DFT results

Within HSE06 ΔSCF, a Ge atom (bonded to 2 Si at 2.36 to 2.37 Å and 2 Ge at 2.39 to 2.42 Å; 2.7 Å from the defect's centre; 7.8 Å into the Si0.5Ge0.5 from the interface) at interstitial H (charge -1; 7.9 Å into the Si0.5Ge0.5 from the interface) in a stack of SiO<sub>2</sub>/Si<sub>0.5</sub>Ge<sub>0.5</sub>(001) strained to Si (remark: atoms' shifts narrowly missed their lab check; one small model of the interface; the alloy is an ordered stand-in) is found to have a Ge 2p CLS vs. the same atom with the defect absent of -0.49 eV.